First-principles data

compound & system & functional & remark & ΔE relative to on-surface H [eV] \\
\hline
H at a subsurface interstitial site of FM Co(0001) & most favorable subsurface site in the top 2.15 Å for the most weakly adsorbed atom at a coverage of 14.7 H atoms per nm² (7 per supercell), the rest left on the surface & BEEF-vdW on rescaled rev-vdW-DF2 geometries & the same calculation in rev-vdW-DF2 missed its lab check on pure metals & 0.54 \\